(001)-oriented polar orthorhombic Hf0.5Zr0.5O2 (space group Pca2_1) between short-circuited titanium-terminated TiN(111) electrodes, 8 cation planes thick, ordered alloy, rock-salt TiN strained to fit the film, abrupt single-domain model, polarization counted from cubic fluorite, with Pt in place of the metal of the electrode's first plane at its top interface, polarized toward the top interface, at the interface that the polarization points toward by r²SCAN+rVV10 (remark: not checked against measurements; an electrode reconstructed) => areal density of contacts from the film's O to the electrode's Pt 7.6 per nm², shortest length of contacts from the film's O to the electrode's Pt 2.08 Å, mean length of contacts from the film's O to the electrode's Pt 2.09 Å, areal density of contacts from the film's Zr to the electrode's Pt 13.9 per nm², shortest length of contacts from the film's Zr to the electrode's Pt 2.70 Å, mean length of contacts from the film's Zr to the electrode's Pt 3.00 Å